{"formula": "solid Cu4(C6H14PSe2)4 (C6H14PSe2 has SMILES CC(C)P(=[Se])([Se-])C(C)C)", "case": "molecular crystal, space group P21/c, 4 formula units per primitive cell", "xc": "rev-vdW-DF2", "⟨Cu–Se⟩ [angstrom]": 2.417, "average distance between bridged Cu atoms [angstrom]": 2.682, "minimum intermolecular H–H distance [angstrom]": 2.11, "smallest intermolecular Se–H separation [angstrom]": 2.81, "smallest intermolecular C–H separation [angstrom]": 2.80, "smallest intermolecular Cu–C separation [angstrom]": 4.04}